First-principles data

DD-PBE0 on HSE06 geometries gives the complex formed by a substitutional magnesium dopant and a substitutional tin dopant in C (Fd3̄m) (charge -1, spin 1/2, about C1 symmetry, nucleus: C with 4 C at 1.45 to 1.55 Å, 4.37 Å from the atom with the most spin) an isotropic HFCC for ¹³C of 19.4 MHz, a ¹³C anisotropic hyperfine parameter b (A∥ = a + 2b) of 1.37 MHz and a net spin within the atom's Voronoi cell of 0.015 electrons.
HSE gives the complex formed by carbon at the oxygen position and lanthanum at the zirconium position in monoclinic ZrO₂ (charge 0, spin 1/2, on the O site with 4 Zr at a mean 2.21 Å, about C1 symmetry, nucleus: C with 1 O at 1.39 Å, 3 Zr at 2.15 to 2.54 Å and 1 La at 2.57 Å, part of the defect and with the most spin) an isotropic HFCC for ¹³C of 36.4 MHz, a ¹³C anisotropic hyperfine parameter b (A∥ = a + 2b) of 53.7 MHz, a net spin within the atom's Voronoi cell of 0.586 electrons, a s-projected spin magnetization within the atom's PAW sphere of 0.015 electrons and a p-orbital spin population in the atom's PAW sphere of 0.284 electrons.
PBEsol on HSE06 geometries predicts that the complex formed by carbon at the phosphorus position and carbon at the phosphorus position in zinc-blende InP (F4̄3m) (charge +1, spin 1/2, about Cs symmetry, nucleus: C with 1 C at 1.26 Å and 3 In at 2.34 to 2.57 Å, part of the defect, 5.12 Å from the atom with the most spin) (remark: this charge is never the stable one) has an isotropic HFCC for ¹³C of -0.37 MHz, a ¹³C anisotropic hyperfine parameter b (A∥ = a + 2b) of 0.04 MHz and a net spin within the atom's Voronoi cell of -0.001 electrons.
HSE gives the complex formed by beryllium at the silicon position and scandium at the silicon position in 4H-SiC (4H polytype, charge -2, spin 1/2, on the hexagonal site of Si and the quasi-cubic site of Si, about Cs symmetry, nucleus: C with 2 Si at 1.83 Å, 1 Be at 1.88 Å and 1 Sc at 2.11 Å, with the most spin) an isotropic HFCC for ¹³C of 72.5 MHz, a ¹³C anisotropic hyperfine parameter b (A∥ = a + 2b) of 56.7 MHz, a net spin within the atom's Voronoi cell of 0.607 electrons, a s-projected spin magnetization within the atom's PAW sphere of 0.021 electrons and a p-orbital spin population in the atom's PAW sphere of 0.322 electrons.
PBEsol on HSE06 geometries predicts that the complex formed by carbon at the boron position and carbon at the nitrogen position in h-BN (at the measured lattice, charge +1, spin 1/2, about C2v symmetry, nucleus: C with 2 N at 1.36 Å and 1 C at 1.43 Å, part of the defect, 1.43 Å from the atom with the most spin) has an isotropic HFCC for ¹³C of -15.6 MHz, a ¹³C anisotropic hyperfine parameter b (A∥ = a + 2b) of -1.64 MHz and a net spin within the atom's Voronoi cell of 0.032 electrons.
DD-PBE0 on HSE06 geometries predicts that the complex formed by carbon at the oxygen position and yttrium at the zirconium position in HfZrO₄ (Pc) (polar orthorhombic phase, Hf and Zr in alternate (001) planes, charge +2, spin 1/2, on the O site with 2 Hf and 2 Zr at a mean 2.19 Å, about C1 symmetry, nucleus: C with 2 O at 1.38 to 1.39 Å, 1 Hf at 2.26 Å and 2 Zr at 2.34 to 2.75 Å, part of the defect and with the most spin) has an isotropic HFCC for ¹³C of 68.9 MHz, a ¹³C anisotropic hyperfine parameter b (A∥ = a + 2b) of 62.3 MHz and a net spin within the atom's Voronoi cell of 0.557 electrons.
DD-PBE0 on HSE06 geometries predicts that the complex formed by carbon at the oxygen position and lanthanum at the aluminum position in α-Al₂O₃ (charge -1, spin 1/2, about C1 symmetry, nucleus: C with 3 Al at 1.89 to 1.96 Å and 1 La at 2.32 Å, part of the defect and with the most spin) has an isotropic HFCC for ¹³C of 42.3 MHz, a ¹³C anisotropic hyperfine parameter b (A∥ = a + 2b) of 65.4 MHz and a net spin within the atom's Voronoi cell of 0.747 electrons.
DD-PBE0 on HSE06 geometries predicts that C on O's site next to C on O's site in beta-Ga2O3 (C2/m) (charge +1, spin 1/2, on the O site with 3 Ga at a mean 1.91 Å and the O site with 3 Ga at a mean 1.91 Å, about Ci symmetry, nucleus: C with 1 C at 1.30 Å and 2 Ga at 1.97 to 2.13 Å, part of the defect and with the most spin, mean of 2 alike) has an isotropic HFCC for ¹³C of -5.13 MHz, a ¹³C anisotropic hyperfine parameter b (A∥ = a + 2b) of 24.3 MHz and a net spin within the atom's Voronoi cell of 0.237 electrons.
r²SCAN on HSE06 geometries gives the complex formed by carbon at the silicon position and an interstitial potassium atom in quartz (SiO₂) (P3₂21) (charge 0, spin 1/2, about C1 symmetry, nucleus: C with 3 O at 1.31 to 1.38 Å and 1 K at 3.04 Å, part of the defect and with the most spin) (remark: in a test radical the isotropic part was over 25% off the all-electron value) an isotropic HFCC for ¹³C of 529 MHz and a ¹³C anisotropic hyperfine parameter b (A∥ = a + 2b) of 72.0 MHz.
r²SCAN on HSE06 geometries gives the complex formed by a substitutional carbon dopant and a vacancy in diamond-cubic Ge (Fd3̄m) (at the measured lattice, charge -2, spin 1, about Cs symmetry, nucleus: C with 3 Ge at 1.99 to 2.00 Å, part of the defect and with the most spin) (remark: in a test radical the isotropic part was over 25% off the all-electron value) an isotropic HFCC for ¹³C of 69.8 MHz and a ¹³C anisotropic hyperfine parameter b (A∥ = a + 2b) of 25.4 MHz.